DFT results

| Crystal | System | Method | Remark | out-of-plane electrostatic potential difference Δφ, vacuum above minus below [V] |
|---|---|---|---|---|
| WSe2 monolayer supported on a polar α-In2Se3-like In2S3 monolayer | 2×2 overlayer on a (√3×√3)R30° polar substrate strained to fit, octahedral side up, substrate P↓ (away from WSe2) | HSE06-D3(BJ) on r2SCAN+rVV10 geometries | not checked against measurements | -1.538 |
| monolayer H-WTe2 on a polar monolayer of CuInP2S6 | √3×√3 on 1×1 cells, rotated by 30°, the polar layer strained to fit, the polar layer's dipole away from H-WTe2, which lies on its side without the Cu | optB86b-vdW | not checked against measurements | -0.300 |